Calculated properties

- diamond cubic Si, defect pair of an interstitial carbon atom and substitutional tin, spin magnetic moments of 0 and 1 μB in charge states 0 and -1, respectively: HISS (remark: such barriers missed their lab check, and real ones can be far lower) classical capture barrier from the configuration-coordinate curves (electron capture at charge 0) 0.00 eV, Marcus capture barrier (electron capture at charge 0) 0.00 eV
- NbC in #225, indium diffusion by exchange with a vacancy, substitutional on the Nb site, paired with V_Nb: r2SCAN Bader charge of In (in the lowest state) 1.50 e, magnetic moment of In (in the lowest state) 0 μB, relaxation volume (in the lowest state) 1.1 Å³, shortest In-C distance (in the lowest state) 2.31 Å
- amorphous Ga-Zn oxide (Ga:Zn = 2:1), O atom (bonded to 2 Ga and 1 Zn; 3.18 Å from the defect) at an O vacancy (charge +2; the missing O was bonded to 2 Ga and 1 Zn; nearest metals Ga at 2.3 Å, Zn at 2.3 Å, Ga at 2.4 Å, Ga at 3.1 Å and Ga at 3.4 Å): HSE06 on r2SCAN geometries (remark: such values missed their lab check; a learned potential made the glass) quadrupole coupling C_Q of ¹⁷O 5.45 MHz
- the reaction Ni(iPr-dad)2* → Ni(CH3CH(CH3)NCHCHNC(CH3)CH3)(iPr-dad)* + H* on Ni(111), iPr-dad: 1,4-diisopropyl-1,4-diazabutadiene: rev-vdW-DF2 (remark: this method missed its lab check; the barrier may be far too high, as the path may not begin at the reactant's lowest pose) activation barrier from the adsorbed reactant 0.75 eV, energy of the transition state relative to the gas-phase reactant -2.24 eV
- Ga on Si's site near the interface of amorphous SiO2 on amorphous InGaZnO4 (model 2), 0.6 Å into the amorphous SiO2 from interface 1, at a site bonded to 4 O: HSE06 (remark: one site in one model; this method missed its lab check) vertical level above valence band of amorphous InGaZnO4 (charge 0 to -1) 2.38 eV, relaxation energy after the vertical transition (charge 0 to -1) 1.47 eV, mass-weighted displacement ΔQ between the charge states (0/-1) 4.2 amu^½ Å
- amorphous phase of In-Ga-Zn-O with 3:2:1 cation stoichiometry, In atom (bonded to 5 O; 3.90 Å from the defect) at an O vacancy holding two H (charge +2; as one H on metal and a hydroxyl; the missing O was bonded to 3 In and 1 Ga; nearest metals In at 2.1 Å, In at 2.2 Å, Ga at 2.4 Å, In at 2.4 Å and Ga at 3.7 Å): r2SCAN (remark: such values missed their lab check, which had only other elements; a learned potential made the glass) quadrupole coupling C_Q of ¹¹⁵In -85 MHz, field-gradient asymmetry η 0.75
- amorphous phase of In-Ga-Zn-O with 3:1:1 cation stoichiometry, In atom (with a share of the trapped electrons; neighbours O at 2.03, 2.10 and 2.21 Å; nearest metal In at 2.71 Å; 3.85 Å from the defect) at interstitial H (charge -1; as a hydroxyl; nearest metals Zn at 2.4 Å, Zn at 2.7 Å, In at 2.7 Å, In at 2.9 Å and In at 2.9 Å): LAK on r2SCAN geometries (remark: such values missed their lab check, which had only other elements; a learned potential made the glass; metals trap two of the electrons, and in HSE06 such forms are almost never as stable as charge +1; includes a lasting rearrangement of the glass) quadrupole coupling C_Q of ¹¹⁵In 277 MHz, field-gradient asymmetry η 0.77
- amorphous In-Zn oxide (In:Zn = 5:1), 102 O atoms, defect-free, quenched sample 6: r2SCAN (remark: such values missed their lab check; a learned potential made the glass) mean size of the quadrupole coupling C_Q of ¹⁷O (over all) 2.85 MHz, mean size of the quadrupole coupling C_Q of ¹⁷O (over the 28 bonded to 3 metals) 4.06 MHz, mean size of the quadrupole coupling C_Q of ¹⁷O (over the 74 bonded to 4 metals) 2.39 MHz
- amorphous HfO2 with 6.7 OH per nm², then modified (OH replaced by F: 3.3 per nm²), recoil ejection of HfF2 from the surface, kick along the outward normal to the group HfF2 as a whole with ligands that it shared with its neighbours, which has 4 Hf-O and 1 F-Hf bonds to the surface and whose Hf lies 1.91 Å below the highest atom, 1.19 nm² cell at 0 K: HSE06 on r2SCAN geometries (remark: not checked against measurements; a learned potential made the glass) frozen-atom removal energy (to take neutral HfF2 far away with every atom frozen) 16.56 eV
- t-ZrO2(100) (space group P42/nmc) between N-terminated TiN(111) electrodes in short circuit, 8 cation planes thick, clamped to the polar phase's lattice, pseudocubic indices, fourfold axis in the plane along the polar phase's long axis, rock-salt TiN strained to fit the film, abrupt single-domain model, at the narrower of its two interfaces: r2SCAN+rVV10 (remark: not checked against measurements; an electrode reconstructed; the film reconstructed here) areal density of contacts from the film's O to the electrode's Ti 6.3 per nm², shortest length of contacts from the film's O to the electrode's Ti 1.88 Å, mean length of contacts from the film's O to the electrode's Ti 1.97 Å, areal density of contacts from the film's Zr to the electrode's N 7.5 per nm², shortest length of contacts from the film's Zr to the electrode's N 2.07 Å, mean length of contacts from the film's Zr to the electrode's N 2.32 Å
- thermal atomic layer deposition of Mo5Si3 from Mo(CO)6 followed by SiH4 on the Si-terminated Mo5Si3(110) surface, doses: 10 Pa for 2 s then 100 Pa for 10 s, with 5 s purges: a mean-field microkinetic model on optB88-vdW//rev-vdW-DF2 (worse than guessing on published processes) (remark: this model missed its lab check; growth from the precursor alone may be false; the model has no sink for the precursor's carbon, so any that stays limits growth; unlimited, CVD-like growth from an endless supply of gas, off the film's composition) net Mo growth per cycle (400 °C) 0.99 atoms/nm², net Si growth per cycle (400 °C) 2.0 atoms/nm²
- gas-phase dissociative electron attachment e⁻ + Mg(OH)(hfac) → Mg(hfac) + OH⁻, hfac: hexafluoroacetylacetonato: ωB97M-V//ωB97X-D3(BJ) (remark: not checked against measurements) thermochemical threshold energy at 0 K 3.18 eV
- TaB2 in P6/mmm, Ti migration by the vacancy mechanism, on Ta's site, paired with a vacancy of Ta: r2SCAN (remark: this method missed its lab check; the ideal crystal is unstable in this method) activation energy of diffusion at a fixed vacancy concentration 6.29 eV
- Pd in Fm-3m, F migration by the interstitial mechanism: r2SCAN (remark: not checked against measurements; run without spin, though r2SCAN would give the crystal moments) migration barrier for diffusion in three dimensions (without zero-point energy) 0.25 eV, migration barrier for diffusion in three dimensions (with zero-point energy) 0.23 eV
- Mg_Se point defect in suspended monolayer 2H-WSe2: rev-vdW-DF2 (remark: such values missed their lab check) transition level above valence band (+1/0) 0.31 eV, transition level below conduction band (+1/0) 1.28 eV, transition level relative to the vacuum level (+1/0) -5.00 eV, transition level above valence band (0/-1) 1.33 eV, transition level below conduction band (0/-1) 0.27 eV, transition level relative to the vacuum level (0/-1) -3.98 eV
- the reaction RhCl(PF3)2* + Al* → Rh(PF3)2* + AlCl* on Rh(111) precovered with 11.4 Al per nm², 1.57 nm² cell: optB88-vdW//rev-vdW-DF2 (remark: the same calculation in rev-vdW-DF2 missed its lab check on clean surfaces' barriers; the surface itself rearranges; the layer rearranges into a lower form than its reference; an adsorbed state may be short-lived; it may split as it lands; the layer has a lower arrangement that the search missed; the layer rearranges into a higher form than its reference, and a lower one may exist; the search may have missed a lower arrangement of the layer; no saddle, as the path falls straight to the products) energy of the proposed path's top above the separately adsorbed reactants 0.19 eV